DFT results

crystal; space group; theory; states at the Fermi level [per eV per atom]
Rh2ZnIn; Fm-3m; r2SCAN; 0.32
Ca2Ni3RhAs4; P-4m2; r2SCAN; 0.55
La₂Pt₉Ga; Cmmm; r2SCAN; 0.49
Ca₃CuGe₂; Pnma; r2SCAN; 0.61
MnCl6F2; C2/m; r2SCAN+rVV10; 0.39
CaAg₂Zn; Cmcm; r2SCAN; 0.38
TiWCr2; Fm-3m; r2SCAN; 0.87
PtAgZn₄; C2/m; r2SCAN; 0.25
HfZrNi₄; F4̄3m; r2SCAN; 0.77
NiPtCuSn; F4̄3m; r2SCAN; 0.47
Zr₃Zn₁₁; Immm; r2SCAN; 0.47
YZnGe; P6̄m2; r2SCAN; 0.38